Simulation summary

According to DFT-HSE06, the Ba₃Zn₄Ge₂(110) surface (C2/m) (8.2 Å thick layer) (remark: doubtful: it includes the strain energy of another functional's geometry) has a surface energy γ of 0.75 J/m^2.
At the PET-OMat-S (machine-learned potential) level, the CoPtCu₄(101̄0) surface (P3̄m1) (9.0 Å thick layer) shows a surface energy γ of 1.62 J/m^2.
At the HSE03 level, the Ti₅Te(100) surface (Cmmm) (6.0 Å thick layer) (remark: doubtful: it includes the strain energy of another functional's geometry) shows a surface energy γ of 1.57 J/m^2.
At the r2SCAN+rVV10+SOC level, the Heusler TiPd₂In(110) surface (6.7 Å thick layer) (remark: doubtful: it includes the strain energy of another functional's geometry) shows a surface energy γ of 1.68 J/m^2.
According to r2SCAN+SOC, the (100) surface of BaAg2Sn2 (I4/mmm) (7.2 Å film) has a surface energy γ of 0.77 J/m^2.
According to DFT-r2SCAN, the Ca₂Rh₂Sb(010) surface (C2/c) (11.3 Å thick layer) has a surface energy γ of 1.22 J/m^2.
According to r2SCAN+rVV10, the BaLaTe₂(112̄0) surface (R3̄m) (9.3 Å thick layer) has a surface energy γ of 0.77 J/m^2.
At the DFT-PBEsol level, the GaBN₂(112̄0) surface (P3m1) (8.6 Å thick layer) shows a surface energy γ of 0.63 J/m^2.